Crystal; Space group; Case; Method; Remark; Result
ZrTi7N8; Fm-3m; neutral N vacancy, site 8c at 0.25 0.25 0.25, N-rich; r2SCAN; -; "unrelaxed formation energy 3.23 eV; change of net moment 0.0 μB"
In2O3; -; Fe migration by the interstitial mechanism, bixbyite, charge +3, unpaired electrons: 5; r2SCAN; this method missed its lab check; migration barrier (in all three dimensions) 1.07 eV
Ag0.5Cu0.5InSe2; I-42d; random alloy; r2SCAN+rVV10; -; "mixing energy 4.4 meV/atom; interaction parameter 0.070 eV per shared site; density 5.76 g/cm³; volume above Vegard's law -0.2 %"
YScS3; Pnma; (121) surface, S-terminated, with 2 S, S and S beneath; r2SCAN; -; outer atoms move out from slab middle (S) 0.07 Å
EuNi5As3; Cmcm; (001) surface, terminated by half a layer of Ni, with EuAs beneath; r2SCAN; -; work function 3.43 eV
BaCoTeO6; C2; (001) surface, ending in half a plane of Ba over 3 O, from the bulk band edges; HSE06; -; ionization energy 4.76 eV
VNi4P16; C2/c; (100) surface, ending in P over P and 2 Ni; r2SCAN; -; work function 5.30 eV
Sr2B2O5; P21/c; (211) surface, ending in 2 O over 2 O and Sr2B2O2, from the bulk band edges; r2SCAN; -; electron affinity 0.77 eV
La(SO4)Cl; P2_1/c; (010) surface, terminated by O (out of SO2), with Cl, SO (out of SO2), O, O, La, La, O, O and SO2 beneath, from the bulk band edges; HSE06; -; electron affinity 2.95 eV
beta-FeSO4; -; (011) surface, terminated by half a layer of FeO2, with O beneath; r2SCAN+U; -; "empty surface states below conduction bottom 0.26 eV; tensile surface stress averaged over directions -0.3 N/m"
CsBiGeS4; P2_1/c; (100) surface, BiS2-terminated, with S beneath, from the bulk band edges; r2SCAN+rVV10; -; ionization energy 5.70 eV
CaSe2O5; Pbca; F replacing O, 8c lattice site at (0.1, 0.52, 0.18) in reduced coordinates; DD-RSH-CAM; further charges may be stable; "transition level above valence band (+1/0) 3.27 eV; transition level below conduction band (+1/0) 3.31 eV; transition level above valence band (0/-1) 4.28 eV; transition level below conduction band (0/-1) 2.31 eV"
BaGa2Se4; Cccm; hole self-trapping; r2SCAN+rVV10; no self-trapped carrier was found; trapping energy 0.00 eV
Rb2Bi2(SeO3)3F2; Cm; interstitial O; HSE06; -; "transition level above valence band (+1/0) 0.89 eV; transition level below conduction band (+1/0) 3.64 eV; transition level above valence band (0/-2) 1.67 eV; transition level below conduction band (0/-2) 2.86 eV"
Cd2Sn2AsP3; C2; vanadium replacing Sn; r2SCAN+rVV10 with HSE06 band edges; -; "zero phonon line (hole capture at charge -1) 0.67 eV; relaxation energy (hole capture at charge -1) 0.10 eV; emission peak if radiative (hole capture at charge -1) 0.56 eV; emission width at 300 K (hole capture at charge -1) 0.17 eV"
CuIrSiS4; Imma; (101) surface, terminated by half a layer of Si, with Cu beneath; r2SCAN; -; surface energy 0.88 J/m²
Gd2Mo3O12; P-42_1m; (101) surface, O-terminated, with O and O beneath; r2SCAN; -; surface energy 0.51 J/m²
SrLaO; C2/m; (20-1) surface, O-terminated, with La beneath; r2SCAN+rVV10; -; work function 2.59 eV
Na4PbO4; P-1; vacancy on the O sublattice, site multiplicity 2, Wyckoff letter i, coordinates 0.01, 0.69, 0.62; r2SCAN with HSE06 band edges; further charges may be stable; "zero phonon line (hole capture at charge 0) 1.53 eV; relaxation energy (hole capture at charge 0) 0.70 eV; mean phonon energy (hole capture at charge 0) 38 meV; lower bound on the Huang Rhys factor (hole capture at charge 0) 18.2; classical barrier to nonradiative capture (hole capture at charge 0) 0.24 eV; emission peak if radiative (hole capture at charge 0) 0.83 eV"
pyrochlore Lu2Ti2O7; -; (110) surface, terminated by half a layer of LuTi, with 2 O beneath; r2SCAN; -; "outer atoms move out from slab middle (Ti) -0.12 Å; outer atoms move out from slab middle (Lu) -0.15 Å"
RbCrI3; C2/c; (001) surface, I-terminated, with Cr beneath, from the bulk band edges; HSE06; -; electron affinity 4.18 eV
SrNb0.5Ti0.5O3; Pm-3m; random solid solution; r2SCAN; -; "mean nearest neighbour distances (Nb–O) 2.00 Å; mean nearest neighbour distances (Ti–O) 1.98 Å"
Ta4N5; I4/m; dilute Al impurity; r2SCAN; "it replaces Ta; with a chemical potential of -1.7 eV for the replaced atom"; heat of solution from its element -1.28 eV
double perovskite Ba2ScTaO6; Fm-3m; vacancy on the O sublattice; r2SCAN with HSE06 band edges; further charges may be stable; "unpaired electrons (charge +2) 0.00; unpaired electrons (charge +1) 1; unpaired electrons (charge 0) 0.00"
β-Ga2O3; C2/m; Zn–Zn defect pair (Zn_Ga–Zn_Ga); PBE0; the host may rearrange around Zn_Ga–Zn_Ga(+1); binding energy (positive if they attract) (Zn_Ga(0) + Zn_Ga(+1) → Zn_Ga–Zn_Ga(+1)) 1.03 eV
tetragonal SrRuO3; I4/mcm; dilute Cu impurity; r2SCAN; it replaces Ru; "heat of solution at saturation -0.32 eV; change of volume 1.6 Å³ per solute atom; solute moment 0.4 μB"
Sn0.619Zr0.381O2; P4_2/mnm; random solid solution; r2SCAN; -; volume 12.4 Å³ per atom
Ir2S2BrCl; Pmm2; -; r2SCAN+rVV10; -; volume 20.9 Å³ per atom
InGaZnO4; P2/m; Sn–Li defect pair (Sn_In–Li_Zn), ordered alloy phase; r2SCAN; -; binding energy (positive if they attract) (Li_Zn(-1) + Sn_In(+1) → Li_Zn–Sn_In(0)) 0.35 eV
FeGeF4; C2/c; -; r2SCAN+U+rVV10; -; calculated layer band gap 3.28 eV
BaMo4O8(PO4)2; I-42m; K replacing Ba, at the defect's most favorable μ limit; r2SCAN with HSE06 band edges; further charges may be stable; formation energy with Fermi level in mid gap 0.33 eV
YOF; R-3m; La migration by the vacancy mechanism, rhombohedral, on Y's site, paired with a vacancy of Y, charge -3; HSE06; -; "migration barrier (within the (0 0 1) plane) 3.35 eV; top of the highest hop in which the guest moves 3.09 eV"